Calculated properties

r2SCAN+D3(BJ)+SOC predicts that CdI2-type titanium ditelluride has a DOS near E$_F$ (about ±0.2 eV) of 0.435 states/eV per atom.
r2SCAN meta-GGA gives orthorhombic Au2 Bi1 Cs4 P1 [Amm2] a formation enthalpy of -0.57 eV/atom.